zinc-blende SiC, Mg$_\text{Si}$, total magnetic moment 3 μB for q = +1 and 2 μB for q = 0 | DD-r2SCAN (remark: from an extrapolated curve; such barriers missed their lab check, and real ones can be far lower) | classical capture barrier from the configuration-coordinate curves (electron capture at charge +1): 1.65 eV | classical capture barrier from the configuration-coordinate curves (hole capture at charge 0): 0.07 eV